compound; symmetry; experiment; functional; result
LaCu2Zn3; P6/mmm; -; DFT (r2SCAN); cell volume per atom 16.8 Å³/atom
FeCrO4; Cmcm; -; DFT (r2SCAN); "largest atomic magnetic moment 3.69 μ_B; magnetization 0.66 T"
orthorhombic BNV3; Cmcm, #63; -; DFT (r2SCAN); "elastic shear modulus 153 GPa; tensile modulus 385 GPa"
Ga2Te3; Imm2; Ga2Te3 (sphalerite, F-43m): band gap 1.35 eV (298 K); hybrid DFT (HSE06); calculated energy gap 0.95 eV
trigonal Cu2PbS4Si; P3_121, #152; Cu2PbS4Si (α, trigonal): band gap 1.69 eV; hybrid DFT (HSE06); "calculated minimum direct band gap 2.49 eV; calculated SOC-corrected band gap 1.43 eV"
tetragonal Lu2O5PtSr; P4/mbm, #127; -; r2SCAN+rVV10; cell volume per atom 12.9 Å³/atom
monoclinic AlLi2NiO4; P2/m, #10; -; r2SCAN+U; calculated minimum direct band gap 1.35 eV
orthorhombic N2Na2Si; Ibam, #72; -; r2SCAN+rVV10; cell volume per atom 12.3 Å³/atom